Simulation summary

| crystal | space group | functional | formation enthalpy [eV atom⁻¹] | measured |
|---|---|---|---|---|
| Rb2HgPb | Cmcm | DFT (r2SCAN) | -0.30 | - |
| AgGa5Al4 | C2/m | DFT (r2SCAN) | 0.11 | - |
| CsSH | I4/m | r²SCAN+rVV10 | -0.97 | CsSH (Pm-3m): formation enthalpy = -263.2 kJ/mol |
| Ca2Ag3F7 | Cmc21 | DFT (r2SCAN) | -2.63 | - |